Simulation summary

BaNiC₂ (barium nickel carbide) in Amm2, #38
functional: DFT-r2SCAN
C44: 87.8 GPa
C55: 44.9 GPa
C66: 41.5 GPa

Bi₂OSe₂ in Cmc2₁, #36
functional: r2SCAN+rVV10 and r2SCAN
C44: 22.0 GPa
C55: 25.4 GPa
C66: 31.4 GPa

metanatrolite (Na2Al2Si3O10) in C2
functional: DFT-r2SCAN
C46: 3.8 GPa

Al10Ge2O19 in Cmc21
functional: DFT-r2SCAN
C44: 72.2 GPa
C55: 95.5 GPa
C66: 67.7 GPa

Na₅MnO₄ (sodium manganese oxide) in Pmn2₁, #31
functional: r2SCAN+U and HSE06
C11: 111 GPa
C12: 42.2 GPa
C13: 32.7 GPa
C22: 108 GPa
C23: 40.8 GPa
C33: 88.4 GPa

TeSe₂ in C2, #5
functional: r2SCAN+rVV10 and r2SCAN
C46: -12.0 GPa

CaAg₂GeS₄ in I222, #23
functional: DFT-r2SCAN
C11: 104 GPa
C12: 32.8 GPa
C13: 44.7 GPa
C22: 68.3 GPa
C23: 28.4 GPa
C33: 41.2 GPa

LaY₂ScSe₆ (lanthanum yttrium scandium selenide) in R3, #146
functional: r2SCAN+rVV10 and r2SCAN
C11: 92.5 GPa
C12: 56.5 GPa
C13: 46.9 GPa
C33: 80.8 GPa
C44: 26.0 GPa
C14: -3.3 GPa